When V3WSi2C6 (P3m1, #156) (ordered P3m1 structure with 0% unlike-atom pairs) is calculated with r2SCAN (remark: doubtful: the average over energy may be far from the value at the Fermi level itself, and can even change the other way), the near-Fermi-level density of states (DOS, window half-width ≈ 0.4 eV) is 0.468 states/eV per atom.